monoclinic Ti2SiN4 (P2_1/c, #14) | r²SCAN | volume 11.3 Å³/atom
Mn5Fe (C2/m) | r²SCAN | G 55 GPa | Young modulus 136 GPa
monoclinic LaYNiS5 (P2_1/c, #14) | r2SCAN+rVV10 | volume 20.1 Å³/atom
orthorhombic HfFe4Si2 (Pnnm, #58), element: Fe | r2SCAN, calibrated | Mössbauer isomer shift (IS) of iron-57 0.06 mm/s
rhombohedral Hg3Sb2Se3 (R3m, #160) | r2SCAN+D4 | theoretical density 7.58 g/cm^3 | energy above the convex hull of competing phases 33 meV per atom | DOS(E_F) 0.02 per eV per atom
rhombohedral Be6ZnC2N2 (R-3m, #166) | r²SCAN | theoretical density 3.61 g/cm^3 | energy above the convex hull of competing phases 194 meV per atom | crystal binding energy relative to isolated atoms 4.94 eV/atom
perovskite YVO3 (Pnma, #62) | HSE06 | E_form -3.28 eV/atom
CrTa8Nb7S8 (P4mm) | r2SCAN+rVV10 | bulk elastic modulus 102 GPa